the reaction Si3H8* → SiH3SiH2SiH2* + H* on Si-terminated Mo3Si(110) precovered with 14.8 F per nm², 1.35 nm² cell; rev-vdW-DF2 (remark: this method missed its lab check on clean surfaces' barriers; the surface itself rearranges; the layer rearranges into a lower form than its reference; the layer has a lower arrangement that the search missed; counts from the reactant's rearranged layer; the top may be too high, as its layer is in a higher form than the reactant's; may include a further rebuilding of the surface); reverse activation barrier from the separately adsorbed products 0.92 eV
SiGe (space group F-43m) doped with V to 1.5×10²¹ cm⁻³ (6.25% substitution of Si), chemically ordered alloy, periodic neutral impurities, r2SCAN lattice of the undoped host, spin-orbit coupling neglected; TASK on r2SCAN geometries (remark: not checked against measurements); mean energy of the minority-spin V d level in the conduction band (above the valence band edge) 3.27 eV; bottom of the minority-spin V d level in the conduction band (above the valence band edge) 2.39 eV; top of the minority-spin V d level in the conduction band (above the valence band edge) 4.15 eV; filling of the minority-spin V d level in the conduction band 0.0 %; share on V of the minority-spin V d level in the conduction band 38 %
amorphous In-Ga oxide (In:Ga = 1:2), O atom (bonded to 3 In and 1 Ga at 2.00 to 2.32 Å), defect-free, quenched sample 7; HSE06 on r2SCAN geometries (remark: such values missed their lab check; a learned potential made the glass; the sign means little, as η is near 1); quadrupole coupling C_Q of ¹⁷O -2.04 MHz
gas-phase protolysis MnCp2 + HCl → MnCpCl + CpH; PW6B95-D3(BJ)//ωB97X-D3(BJ) (remark: the same calculation in ωB97M-V missed its lab check on transition metals' reaction enthalpies; a ground state's spin is unsure); reaction enthalpy at 298 K -47.6 kJ/mol
GaAs (gallium arsenide), sulfur–nitrogen complex (SAs–NAs), charge state +1, Cs symmetry; RPBE at r2SCAN's lattice (remark: the cell may be too small); mean distance from N to 4 Ga neighbours (for the defect's N, 64-site cell, one k-point) 2.082 Å; mean distance from S to 3 Ga neighbours (for the defect's S, 64-site cell, one k-point) 2.474 Å
α-cristobalite SiO₂(101) surface with 4.9 single silanol groups/nm², reaction O-H* + O-SiH3* → (O)2SiH2* + H2 (later ligand exchange; following O-H* + SiH3(NiPr2) → O-SiH3* + HNiPr2; the grafted Si is bonded to one O of the surface), in-plane supercell area of 1.63 nm²; r2SCAN+rVV10; H-H distance at the transition state (a bond that the reaction forms) 1.12 Å; Si-O distance at the transition state (a bond that the reaction forms) 1.92 Å; O-H distance at the transition state (a bond that the reaction breaks) 1.14 Å; Si-H distance at the transition state (a bond that the reaction breaks) 1.65 Å; lower bound on the transition state's imaginary frequency 1180 cm-1
bixbyite-phase Y₂O₃(111) after hydroxylation, with 3.1 OH/nm² in bridging positions, surface Y atom (bonded to 5 O, and to O of the adsorbate; 1.5 Å below the adsorbate-free surface's top heavy atom) beside reacted acetylacetone (enol) (split into C5H7O2 (on Y) and H (on O)), θ = 0.52 nm⁻²; HSE06 ΔSCF on r2SCAN+rVV10 geometries (remark: its lab check passed, but had no case like this; other products may be lower; less sure for a transition metal in a compound); core-level Y 3d5/2 binding-energy shift (relative to the substrate's own line) 0.42 eV
amorphous InGaZnO₄, In atom (bonded to 5 O; 3.66 Å from the defect) at interstitial H (charge -1; as H on metal; nearest metals Zn at 1.6 Å, In at 1.9 Å, Zn at 2.5 Å, Ga at 3.5 Å and Ga at 3.5 Å); DFT (r2SCAN) (remark: not checked against measurements; a learned potential made the glass; usually not the lowest form at this charge; without the cell's charged background, about 0.2 eV higher per unit of positive charge; with the core hole its sign may differ); initial-state In 1s binding-energy shift (relative to its element's mean in the defect-free film) 0.11 eV; initial-state In 1s binding-energy shift (relative to the same atom without the defect) 0.08 eV
the reaction SiH3N(CH3)2* → N(CH3)2* + SiH3* on Si-terminated TaSi2(10-12) precovered with 17.7 Ta per nm², 1.53 nm² cell; harmonic transition-state theory on r2SCAN+rVV10//rev-vdW-DF2 (remark: the same calculation in rev-vdW-DF2 missed its lab check on clean surfaces' barriers; an adsorbed state may be short-lived; it may split as it lands; the layer has a lower arrangement that the search missed; may be too fast, as any rise to the separated fragments isn't counted; further bonds break past the saddle); log10 of the forward rate constant in s⁻¹ (200 °C) 11.9; log10 of the forward rate constant in s⁻¹ (300 °C) 12.1; log10 of the forward rate constant in s⁻¹ (400 °C) 12.3
MoN (molybdenum nitride) (Pnma, orthorhombic), interstitial cadmium atom (Cdᵢ); RPBE on r2SCAN geometries (remark: not checked against measurements; the perfect host can distort, which makes this less sure; it pushes an atom of Mo off its site); solution energy (against bulk Cd) 10.35 eV
the sublimation 1/2 Dy2(C7H11O4)6(s) → DyC21H33O12(g) (C7H11O4 has SMILES CCOC(=O)C=C([O-])OCC), molecular crystal, space group P-1, 2 formula units per primitive cell; r2SCAN-D4//rev-vdW-DF2 (remark: the same calculation in rev-vdW-DF2 missed its lab check on differences between like compounds; a free molecule wasn't fully relaxed); static sublimation energy (no vibrations) 195.6 kJ/mol; sublimation enthalpy at 298 K (estimated as the static energy minus 2RT) 190.6 kJ/mol
Sn-doped antipolar orthorhombic Pbca ZrO₂ with 6.25% of the cation sites occupied by Sn, on a (111) polar-phase template at -2% epitaxial strain, in its own energetically favored orientation, one Zr₃₀Sn₂O₆₄ quasirandom configuration; DFT (LDA) (remark: not checked against measurements); energy relative to the polar Pca21 film -21.3 meV per formula unit
HCOOH* → HCOO* + H* on Ir(211) precovered with 1.8 CH₂CHCH₂/nm², in-plane cell area 1.09 nm²; RPBE//rev-vdW-DF2 (remark: not checked against measurements); reaction energy (each species adsorbed separately) -1.13 eV
the reaction SiCl2F2* → SiCl2F* + F* on Co/Si-terminated CoSi2(110); harmonic transition-state theory on r2SCAN+rVV10//rev-vdW-DF2 (remark: the same calculation in rev-vdW-DF2 missed its lab check on barriers; DFT didn't follow the whole path); log10 of the forward rate constant in s⁻¹ (200 °C) 3.0; log10 of the forward rate constant in s⁻¹ (300 °C) 4.5; log10 of the forward rate constant in s⁻¹ (400 °C) 5.6; log10 of the backward rate constant in s⁻¹ (300 °C, per site at unit coverages) -0.6; log10 of the reaction probability per collision from the gas (300 °C) -8.2
Ga-Zn-O in the amorphous phase (Ga:Zn at. ratio 1:1), Zn atom (bonded to 4 O at 1.94 to 2.05 Å), quenched structure 7, no defects; DFT (r2SCAN) (remark: such values missed their lab check; a learned potential made the glass); quadrupole coupling C_Q of ⁶⁷Zn 22.7 MHz; field-gradient asymmetry η 0.55
gaseous Al(NMe2), name: (dimethylamido)aluminium; binary-encounter-Bethe (BEB) theory on G0W0 levels//ωB97X-D3(BJ) (remark: not checked against measurements); total electron-impact ionization cross section at 70 eV 12.3 Å²; total electron-impact ionization cross section at 100 eV 11.6 Å²; total electron-impact ionization cross section at 200 eV 8.87 Å²; total electron-impact ionization cross section at 500 eV 5.06 Å²; total electron-impact ionization cross section at 1000 eV 3.03 Å²
bare m-ZrO₂(001) surface, surface Zr atom (bonded to 6 O, and to S of the adsorbate; 1.1 Å below the adsorbate-free surface's top heavy atom) beside reacted EtSH (split into C2H5S (on Zr) and H (on O)), θ = 0.93 nm⁻²; r2SCAN ΔSCF on r2SCAN+rVV10 geometries (remark: its lab check passed, but had no case like this; the surface is metastable, as it has a lower form; its calibration, in a metal, may not carry over; other products may be lower; less sure for a transition metal in a compound); core-level Zr 3d5/2 binding energy (from the vacuum level of the adsorbate-free surface, calibrated to one measured line) 187.36 eV
Ta₂AlC (tantalum aluminum carbide) (P6₃/mmc, hexagonal), vacancy-mediated silver diffusion, substitutional on the Al site, paired with V_Al; PBEsol on r2SCAN geometries (remark: not checked against measurements); solute-vacancy binding energy (positive if they attract) -0.10 eV
the aqueous oxidation of the Ge-Si bond of GeH(OH)2-SiH3 (a cluster model of SiGe) by H2O2 with HF, 3 further explicit waters, etchant at 1 mol/L, its parts already together, multistep oxidation; LC-ωPBE-D3(BJ)/SMD//B3LYP-D4 (remark: this method missed its lab check); Gibbs energy of the fourth intermediate relative to the separated reactants (with the bond broken and nothing in its place, 25 °C) 36.1 kJ/mol; Gibbs energy of the fifth transition state relative to the separated reactants (Ge-O forms, O-O breaks and 3 H transfers, 25 °C) 114.1 kJ/mol; Gibbs energy of the product complex relative to the separated reactants (25 °C) -439.3 kJ/mol
amorphous In-Ga-Zn oxide (In:Ga:Zn = 2:3:1), Ga atom (bonded to 4 O; 3.73 Å from the defect) at an O vacancy (charge 0; the missing O was bonded to 1 In, 1 Ga and 1 Zn; nearest metals In at 1.8 Å, Ga at 2.0 Å, Zn at 2.2 Å, In at 3.3 Å and In at 3.5 Å); DFT (r2SCAN) (remark: not checked against measurements; a learned potential made the glass; includes a lasting rearrangement of the glass; with the core hole its sign may differ); initial-state Ga 1s binding-energy shift (relative to its element's mean in the defect-free film) -0.16 eV; initial-state Ga 1s binding-energy shift (relative to the same atom without the defect) -0.08 eV
AlN (aluminum nitride), zinc–magnesium complex (ZnAl–MgAl), charge state +1, total spin 3/2, approximate point group C1; r2SCAN on HSE06 geometries (remark: the ground state is unsure); net spin on all the Al atoms 0.00 electrons; net spin on all the Mg atoms 0.04 electrons; net spin on all the N atoms 2.85 electrons; net spin on all the Zn atoms 0.12 electrons
otherwise Cl-covered Ge(001)-2×1, reaction CH3* + H* → CH4(g) (recombinative desorption) at the two atoms of one dimer (Ge-CH3 and Ge-H), 2.56 nm² cell; r2SCAN+rVV10 (remark: not checked against measurements); reaction energy (to the separated products) 1.16 eV; reaction energy (to the adsorbed products, before desorption) 0.90 eV; desorption energy of the gaseous product 0.25 eV
zircon-type ZrSiO₄, phosphorus–fluorine complex (PSi–FO), charge +1, spin 1/2, about Cs symmetry, nucleus: Si with 4 O at 1.63 to 1.65 Å, 2.72 Å from the atom with the most spin; PBEsol on HSE06 geometries (remark: this charge is never the stable one); net spin on the atom (in its Voronoi cell) 0.023 electrons
h-BN (P6₃/mmc, hexagonal), nitrogen on the boron site (NB), net spin moment: 1 μB for charge +1, 0 μB for charge 0; HISS + one-dimensional multiphonon theory with HSE06 coupling (remark: such values missed their lab check badly, and real capture can be far faster); direct multiphonon capture cross-section at 300 K (hole capture at charge 0) 2.8e-20 cm²
RuAl(110), Al/Ru-terminated: CO* → C* + O*; r2SCAN+rVV10//rev-vdW-DF2 (remark: the same calculation in rev-vdW-DF2 missed its lab check; the slab's lower magnetic state isn't used); activation barrier from the adsorbed reactant 1.76 eV; energy of the transition state relative to the gas-phase reactant -0.66 eV
Ga₂SSe₂ quintuple layer of α-In₂Se₃ type (Se-Ga-Se-Ga-S from the top), relaxed from polar initial positions, fourfold metal on the lower side, sixfold on the upper; DFT (LDA) (remark: not checked against measurements); lattice constant 3.668 Å; thickness between its outer atomic planes 6.16 Å; height of the middle anion above the metals' mean 0.368 Å; out-of-plane 2D polarization (positive upward) -9.43 pC/m; electrostatic potential step (vacuum above minus below) -1.065 V
HfSiO₄ (I4₁/amd, tetragonal), substitutional vanadium impurity at the hafnium site, net spin moment: 0 μB for charge +1, 1 μB for charge 0; DFT (r2SCAN) (remark: this method missed its lab check); transition level above valence band (+1/0) 1.01 eV; transition level below conduction band (+1/0) 4.99 eV
Pt-Al compound PtAl₂ (Fm-3m, cubic), substitutional magnesium impurity at the platinum site (MgPt); optB86b-vdW on r2SCAN geometries (remark: not checked against measurements); solution energy (against bulk Mg and bulk Pt) 3.87 eV
ZnO (zinc oxide), indium–silver complex (InZn–AgZn), most stable geometry for each charge state; DFT (r2SCAN) (remark: not checked against measurements); relaxation volume (charge 0) 14.6 Å³; slope of the formation energy with tensile biaxial strain in the (001) plane (charge 0) -152 meV/%; slope of the formation energy with tensile strain under uniaxial stress along [100] (charge 0, minimum over orientations) -42 meV/%; slope of the formation energy with tensile strain under uniaxial stress along [100] (charge 0, maximum over orientations) -39 meV/%
ZnTe (zinc telluride), hydrogen–aluminum complex (Hᵢ–Al_{Zn}), charge 0, C3v symmetry, atom: the defect's H, with 1 Al as neighbours; DFT (r2SCAN); single-atom (Einstein) wavenumber (stiffest axis, with all other atoms held) 1764 cm-1; single-atom (Einstein) wavenumber (middle axis, with all other atoms held) 715 cm-1; single-atom (Einstein) wavenumber (softest axis, with all other atoms held) 714 cm-1
amorphous HfO2 with 6.7 F per nm², surface O atom (bonded to H and 3 Hf; 3.3 Å below the adsorbate-free surface's top heavy atom) beside reacted HCl (split into Cl (on Hf) and H (on O)), coverage 0.84 per nm²; r2SCAN on r2SCAN+rVV10 geometries (remark: one small patch, and a learned potential made the glass; the surface is metastable, as it has a lower form; other products may be lower); Bader charge of O (ground state) -1.38 e; Bader charge of O (with the core hole, counting its charge) -0.88 e
SiH₃N(CH₃)₂* → SiH₂N(CH₃)₂* + H* on Ru/Si-terminated CsCl-type RuSi(110) with 7.2 Cl/nm² preadsorbed, in-plane cell area 0.97 nm²; harmonic transition-state theory on rev-vdW-DF2 (remark: this method missed its lab check on clean surfaces' barriers; the barrier may be too high, as the path starts above the reactants' lowest state; the surface itself rearranges; the layer rearranges into a higher form than its reference, and a lower one may exist; may be too fast, as any rise to the separated fragments isn't counted); log10 of the reaction probability per collision from the gas (300 °C, if the layer doesn't block it) 0.0